| crystal | system | theory | remark | result |
|---|---|---|---|---|
| a regular Si-Si bond near the interface of Si4O5N2 on Si(001) | 0.1 Å into the amorphous Si4O5N2 from interface 2, total charge +1, reaction: Si-H-Si → Si-Si + H on a nearby anion | HSE | one path at one site in one model; an end point may not be fully relaxed; more than one step, with one saddle converged; the path dips below its start; not checked against measurements | forward barrier 1.03 eV |
| N dangling bond (backed by two Si) near the interface of nitrided SiO2 on Si0.75Ge0.25(110) strained to Si | 0.3 Å into the amorphous SiO2 from interface 2, total charge +1, reaction: N-H + H in a bond of the channel → bare N + H2 | r²SCAN | one path at one site in one model; a route with other bond changes is lower; not checked against measurements | forward barrier 2.24 eV; reverse barrier 1.80 eV |
| regular O atom near the interface of amorphous SiO2 on β-Ga2O3(-201) | 0.4 Å into the amorphous SiO2 from interface 2, total charge +1, reaction: O-H → H on another O, sought towards the channel's middle | r²SCAN | one path at one site in one model; not checked against measurements | forward barrier 0.62 eV; reverse barrier 0.19 eV; reaction energy (final less initial state) 0.43 eV |
| oxygen vacancy near the a-SiO2/a-InGaZnO4 interface | 0.8 Å into the amorphous InGaZnO4 from interface 1, total charge +1, reaction: H in the O vacancy → the vacancy + H on a nearby anion | HISS | one path at one site in one model; not checked against measurements | forward barrier 2.42 eV; reverse barrier 0.22 eV; reaction energy (final less initial state) 2.21 eV |
| ordinary Zn–O bond in the vicinity of the interface of amorphous Al2O3 on amorphous InGaZn4O7 | 0.2 Å into the amorphous Al2O3 from interface 1, total charge 0, reaction: Zn-O + H2 → Zn-H + H-O | r²SCAN | one path at one site in one model; not checked against measurements | forward barrier 1.64 eV; reverse barrier 0.36 eV; reaction energy (final less initial state) 1.28 eV |
| oxygen vacancy near the a-Al2O3/a-InGaZnO4 interface | 5.1 Å into the amorphous Al2O3 from interface 2, total charge +2, reaction: H in the O vacancy + H on a nearby anion → the vacancy + H2 | HISS | one path at one site in one model; not checked against measurements | forward barrier 1.15 eV |
| regular Al-O bond near the interface of orthorhombic Hf0.5Zr0.5O2(100) on amorphous Al2O3 | 1.1 Å into the amorphous Al2O3 from interface 1, total charge 0, reaction: Al-O + H2 → Al-H + H-O | r²SCAN | one path at one site in one model; an end point may not be fully relaxed; not checked against measurements | forward barrier 0.71 eV; reverse barrier 0.39 eV; reaction energy (final less initial state) 0.32 eV |
| N3≡Ga• dangling bond near the SiO2/Al0.25Ga0.75N polar-face interfaces | 0.6 Å into the Al0.25Ga0.75N from interface 1, the metal face, (0001), of Al0.25Ga0.75N against SiO2, total charge 0, reaction: Ga• + H2 → Ga-H + H | HSE | one path at one site in one model; the H2 is bound to the site; the released atom ends up bonded, not free; not checked against measurements | forward barrier 1.07 eV; reverse barrier 0.97 eV; reaction energy (final less initial state) 0.09 eV |
| dangling bond on an N atom bonded to two Si, near Si3N4/polar-GaN interfaces | 2.4 Å into the amorphous Si3N4 from interface 2, the N face, (000-1), of GaN against Si3N4, total charge 0, reaction: N-H + H′2 → N-H′ + HH′ | RPBE | one path at one site in one model; an end point may not be fully relaxed; more than one step, with one saddle converged; the path dips below its start; not checked against measurements | forward barrier 1.11 eV |
| an O vacancy near the interface of amorphous HfO2 on amorphous SiO2 | 0.3 Å into the amorphous HfO2 from interface 1, total charge 0, reaction: the O vacancy + H2 → 2 H on its cations | r²SCAN | one path at one site in one model; the H2 is bound to the site; the reactants have a lower arrangement; not checked against measurements | forward barrier 0.18 eV; reaction energy (final less initial state) -1.18 eV |
| oxygen vacancy near the SiO2/Si(001) interface | 0.0 Å into the Si from interface 1, total charge 0, reaction: Si-Si + HF → Si-F + H-Si | HSE | one path at one site in one model; an end point may not be fully relaxed; more than one step, with one saddle converged; the reactants have a lower arrangement; not checked against measurements | forward barrier 1.53 eV |
| an N dangling bond (backed by two Si) near the interface of Si3N4 on Si(001) | 1.6 Å into the amorphous Si3N4 from interface 2, total charge 0, reaction: N• + H2 → N-H + H | HSE | one path at one site in one model; the bonds that change differ from those named; the released atom ends up bonded, not free; a carrier stays in the bands, so the reacting atoms have another charge; not checked against measurements | forward barrier 0.26 eV; reverse barrier 0.59 eV; reaction energy (final less initial state) -0.33 eV |
| Si dangling bond with three Si back-bonds in the near-interface region of Si(001) covered by Al2O3 | 0.5 Å into the Si from interface 2, the lower (001) face of Si against Al2O3, total charge 0, reaction: Si• + H2O → Si-OH + H | RPBE | one path at one site in one model; the released atom ends up bonded, not free; the start was held apart, and is no minimum; the path dips below its start; not checked against measurements | forward barrier 0.82 eV |
| a regular Al-O bond near the interface of amorphous Al2O3 on amorphous SiO2 | 0.6 Å into the amorphous Al2O3 from interface 1, total charge 0, reaction: Al-O + H2 → Al-H + H-O | HSE | one path at one site in one model; not checked against measurements | forward barrier 1.91 eV; reverse barrier 0.74 eV; reaction energy (final less initial state) 1.16 eV |
| oxygen vacancy near the a-Al2O3/a-InGa3Zn2O8 interface | 1.7 Å into the amorphous InGa3Zn2O8 from interface 2, total charge 0, reaction: the O vacancy + H2 → 2 H on its cations | r²SCAN+rVV10 | one path at one site in one model; more than one step, with one saddle converged; not checked against measurements | forward barrier 1.08 eV; reverse barrier 1.20 eV |
| As DB [one Al, one Ga, one In back-bonded] near the Al2O3/As-terminated In0.5Ga0.5As(001) interface | 1.1 Å into the In0.5Ga0.5As from interface 1, the upper As-terminated (001) face of In0.5Ga0.5As against Al2O3, total charge +1, reaction: As-H + H on an anion → bare As + H2 | HSE | one path at one site in one model; the bonds that change differ from those named; not checked against measurements | forward barrier 1.04 eV; reverse barrier 0.78 eV; reaction energy (final less initial state) 0.25 eV |
| near-interface C dangling bond backed by three Si, SiO2 on 4H-SiC(1-100) | 0.2 Å into the 4H-SiC from interface 1, total charge 0, reaction: C• + H2 → C-H + H | HISS | one path at one site in one model; the same calculation in HSE06 missed its lab check | forward barrier 0.58 eV; reverse barrier 0.59 eV; reaction energy (final less initial state) 0.00 eV |
| Ge dangling bond with three Ge back-bonds in the near-interface region of Ge(001) covered by GeO2 | 1.5 Å into the Ge from interface 2, total charge 0, reaction: Ge• + H2 → Ge-H + H | r²SCAN+rVV10 | one path at one site in one model; the released atom ends up bonded, not free; the reactants have a lower arrangement; not checked against measurements | forward barrier 0.78 eV |
| N vacancy near the interface of SiO2 on the polar faces of GaN | 1.3 Å into the GaN from interface 1, the Ga face, (0001), of GaN against SiO2, total charge +1, reaction: the N vacancy + H2 → 2 H on its cations | HSE | one path at one site in one model; not checked against measurements | forward barrier 1.34 eV; reverse barrier 1.92 eV; reaction energy (final less initial state) -0.59 eV |
| ordinary Al–O bond in the vicinity of the interface of amorphous Al2O3 on amorphous In3GaZn2O8 | 0.1 Å into the amorphous In3GaZn2O8 from interface 1, total charge 0, reaction: Al-O + H2 → Al-H + H-O | r²SCAN+rVV10 | one path at one site in one model; not checked against measurements | forward barrier 2.19 eV; reverse barrier 0.97 eV; reaction energy (final less initial state) 1.22 eV |
| Si dangling orbital (•Si≡Ge2Si) in the near-interface region of HfO2/SiO2 on (001)-oriented Si0.75Ge0.25 strained to the Si lattice | 0.6 Å into the Si0.75Ge0.25 from interface 4, the lower (001) face of Si0.75Ge0.25 against SiO2, total charge 0, reaction: Si-H + H′2 → Si-H′ + HH′ | r²SCAN+rVV10 | one path at one site in one model; the same calculation in HSE06 missed its lab check | forward barrier 2.71 eV; reverse barrier 2.71 eV; reaction energy (final less initial state) 0.00 eV |
| threefold-coordinated Ge with two Si and one Ge neighbours and an unpaired dangling bond, near SiO2 on relaxed Si0.5Ge0.5(001) | 0.9 Å into the Si0.5Ge0.5 from interface 1, total charge 0, reaction: Ge• + H2O → Ge-OH + H | HISS | one path at one site in one model; the released atom ends up bonded, not free; not checked against measurements | forward barrier 1.23 eV |
| Si DB with Si_2O backbonding near the interface of HfO2/SiO2/Si(001) | 0.6 Å into the Si from interface 1, the upper (001) face of Si against SiO2, total charge 0, reaction: Si-H → H in one of that atom's back bonds | r²SCAN | one path at one site in one model; the same calculation in HSE06 missed its lab check | forward barrier 2.12 eV |
| an N dangling bond (backed by three Ga) near the interface of Al2O3 on GaN(0001) | 1.1 Å into the GaN from interface 2, the N face, (000-1), of GaN against Al2O3, total charge 0, reaction: N• + H2 → N-H + H | RPBE | one path at one site in one model; the start was held apart, and is no minimum; the released atom ends up bonded, not free; a doubtful saddle; no saddle lies above both ends; not checked against measurements | forward barrier 0.00 eV |
| ordinary Hf–O bond in the vicinity of the interface of amorphous HfO2 on amorphous InGaZn4O7 | 1.7 Å into the amorphous HfO2 from interface 2, total charge 0, reaction: among the atoms of Hf-O + HF, a step that breaks In-F, Zn-F, Hf-O, Hf-O and O-H and forms Zn-O, O-H, Hf-F and Hf-F | r²SCAN | one path at one site in one model; a more direct path may be much lower; may include a change elsewhere in the stack; not checked against measurements | forward barrier 1.91 eV; reverse barrier 0.95 eV |
| regular O atom near the interface of amorphous Al2O3 on ZnO(11-20) | 1.3 Å into the amorphous Al2O3 from interface 2, total charge +1, reaction: O-H → H on another O, sought towards the channel's middle | HSE | one path at one site in one model; the reactants have a lower arrangement; not checked against measurements | forward barrier 0.05 eV; reaction energy (final less initial state) -0.49 eV |
| normal O site near the interface of an amorphous HfO2 film on amorphous InGa3Zn2O8 | 0.2 Å into the amorphous HfO2 from interface 1, total charge +1, reaction: O-H → H on another O, sought towards the channel's middle | HISS | one path at one site in one model; not checked against measurements | forward barrier 0.34 eV; reverse barrier 0.19 eV; reaction energy (final less initial state) 0.15 eV |
| a Ga dangling bond (backed by three N) near the interface of HfO2 on GaN(0001) | 0.7 Å into the GaN from interface 1, the Ga face, (0001), of GaN against HfO2, total charge +1, reaction: Ga-H + H on an anion → bare Ga + H2 | HSE | one path at one site in one model; not checked against measurements | forward barrier 0.81 eV; reverse barrier 0.38 eV; reaction energy (final less initial state) 0.43 eV |
| a Si dangling bond (backed by two N and one O) near the interface of Si2N2O on Si(001) | 3.4 Å into the amorphous Si2N2O from interface 2, total charge 0, reaction: Si-H + HF → Si-F + H2 | HSE | one path at one site in one model; the reactants have a lower arrangement; not checked against measurements | forward barrier 1.52 eV; reaction energy (final less initial state) -0.72 eV |